{"formula": "GaSiO3", "sg": "P-31m, no. 162", "xc": "r²SCAN", "highest principal lattice thermal conductivity (LTC) at 600 K from an r2SCAN phonon BTE calculation [W/(m K)]": 19.52}
{"formula": "Zr2MgO5", "sg": "Cmcm, no. 63", "xc": "r²SCAN", "highest principal lattice thermal conductivity (LTC) at 600 K from an r2SCAN phonon BTE calculation [W/(m K)]": 5.08}
{"formula": "VAlO4", "sg": "P-1, no. 2", "xc": "r²SCAN", "highest principal lattice thermal conductivity (LTC) at 600 K from an r2SCAN phonon BTE calculation [W/(m K)]": 4.65}
{"formula": "zincblende BeSe", "sg": "F-43m, no. 216", "case": "temperature: 600", "xc": "r2SCAN+rVV10", "highest principal lattice thermal conductivity (LTC) at 600 K from an r2SCAN phonon BTE calculation [W/(m K)]": 53.83, "Tr(κL)/3 of the isotopically pure material at 600 K (BTE, r2SCAN functional) [W/(m K)]": 77.56, "relative weight of four-phonon processes in the scattering of heat-conducting phonons at 600 K (r2SCAN Boltzmann transport) [%]": 23.7, "Λ50 at 600 K (phonon BTE, r2SCAN) [nm]": 68.9, "r2SCAN-BTE κl ∥ a at 600 K [W/(m K)]": 53.83, "κ_lat,b (600 K, BTE, r2SCAN) [W/(m K)]": 53.83}